monoclinic HfO2 (P21/c), interstitial B, net spin 1 μB at charge +2 and 0 μB at charge +1, in a metastable form at charge +1 | DFT-HSE06 (remark: one charge is never the lowest (negative U); such values missed their lab check) | free-to-bound emission linewidth at 0 K (electron capture in charge state +2): 0.53 eV
4H-SiC, manganese-on-silicon substitution, at the k site of Si, total magnetic moment 3 μ_B for q = 0 and 4 μ_B for q = -1 | HISS (remark: such values missed their lab check) | free-to-bound emission linewidth at 0 K (electron capture in charge state 0): 0.42 eV | emission linewidth at 0 K for hole capture by the -1 charge state: 0.38 eV
beta-Ga2O3, arsenic-on-oxygen substitution, at the O site with 3 Ga neighbors (average distance 1.91 Å), spin moment 1 μB in the 0 charge state and 0 μB in the -1 charge state | DD-r2SCAN (remark: one charge is never the lowest (negative U); such values missed their lab check) | free-to-bound emission linewidth at 0 K (electron capture in charge state 0): 0.49 eV
Si, platinum on a lattice site, total spin moment of 1 μB in the +1 charge state and 0 μB in the 0 charge state | DFT-r2SCAN (remark: the spin is unsure; such values missed their lab check) | emission linewidth at 0 K for hole capture by the 0 charge state: 0.08 eV
alpha-quartz SiO2, silicon vacancy, N↑ − N↓ equivalent to 1 μB at q = -1 and 0 μB at q = -2, higher-lying local minimum at q = -1 | HISS (remark: one charge is never the lowest (negative U); such values missed their lab check) | free-to-bound emission linewidth at 0 K (electron capture in charge state -1): 0.69 eV | emission linewidth at 0 K for hole capture by the -2 charge state: 0.69 eV
beta-Si3N4, oxygen-on-nitrogen substitution, N site with 3 Si ligands, mean bond length 1.74 Å, net spin moment 1 μB when the charge is -2 and 0 μB when it is -3, metastable geometry at charge -2 | HISS (remark: it has rearranged away from the named sites; one charge is never the lowest (negative U); such values missed their lab check) | free-to-bound emission linewidth at 0 K (electron capture in charge state -2): 0.63 eV | emission linewidth at 0 K for hole capture by the -3 charge state: 0.63 eV
zinc-blende SiGe (F-43m), interstitial vanadium (V, which isn't a vacancy), an ordered alloy, net spin 3 μB at charge +2 and 4 μB at charge +1 | HISS (remark: such values missed their lab check) | free-to-bound emission linewidth at 0 K (electron capture in charge state +2): 0.05 eV | emission linewidth at 0 K for hole capture by the +1 charge state: 0.05 eV
InGaZnO4 (P2/m, no. 10), complex of a hydrogen interstitial defect and a gallium vacancy, ordered cation arrangement, net magnetization 0 μB (q = 0), 1 μB (q = -1), local-minimum rather than ground-state structure for q = 0 | DFT-r2SCAN (remark: one charge is never the lowest (negative U); a lower electronic state was found; such values missed their lab check) | free-to-bound emission linewidth at 0 K (electron capture in charge state 0): 0.34 eV
hexagonal La2O3 (P-3m1), Mn on La's site, net spin 2 μB at charge +2 and 3 μB at charge +1 | DFT-r2SCAN (remark: one charge is never the lowest (negative U); such values missed their lab check) | free-to-bound emission linewidth at 0 K (electron capture in charge state +2): 0.53 eV
GaN, iridium-on-gallium substitution, total spin moment of 2 μB in the 0 charge state and 3 μB in the -1 charge state | DFT-HSE06 (remark: such values missed their lab check) | emission linewidth at 0 K for hole capture by the -1 charge state: 0.38 eV
α-Al2O3, bromine-on-oxygen substitution, N↑ − N↓ equivalent to 1 μB at q = +4 and 2 μB at q = +3, higher-lying local minimum at q = +3 | HISS (remark: it has rearranged away from the named sites; one charge is never the lowest (negative U); the spin is unsure; an unsure charge correction; such values missed their lab check) | free-to-bound emission linewidth at 0 K (electron capture in charge state +4): 0.81 eV
m-ZrO2, sulfur-on-oxygen substitution, at the O site with 3 Zr neighbors (average distance 2.09 Å), spin moment 1 μB in the +1 charge state and 0 μB in the 0 charge state | DFT-r2SCAN (remark: it has rearranged away from the named sites; one charge is never the lowest (negative U); such values missed their lab check) | free-to-bound emission linewidth at 0 K (electron capture in charge state +1): 0.57 eV